r2SCAN, from the optical spectrum predicts that KBa2Ge2Cl [Cmmm] (wavelength: 633, thickness: 10) has a Drude plasma frequency of 1.81 eV.
PBEsol, from the optical spectrum gives Au3Cd [P6_3/mmc] (wavelength: 633, thickness: 10) a Drude plasma frequency of 7.76 eV.
r2SCAN, from the optical spectrum gives KBaTa2O6 [Fm-3m] a Drude plasma frequency of 3.95 eV.
r2SCAN, from the optical spectrum predicts that HfPt2 [I4/mmm] has a Drude plasma frequency of 4.84 eV.